Compound & Case & Functional & Remark & ⁶⁷Zn NQCC (C_Q) [MHz] & Electric-field-gradient (EFG) asymmetry η \\
\hline
a-InGaZnO$_{4}$ model prepared by cooling at 3 K/ps & Zn atom (neighbours O at 1.82, 1.91 and 1.98 Å; nearest metal Ga at 2.78 Å; 2.32 Å from the defect) at an O vacancy (charge +2; the missing O was bonded to 1 In, 1 Ga and 1 Zn; nearest metals Ga at 2.2 Å, In at 2.3 Å, Zn at 2.3 Å, Zn at 2.7 Å and Zn at 3.2 Å) & r²SCAN & such values missed their lab check; a learned potential made the glass & 50.4 & 0.62 \\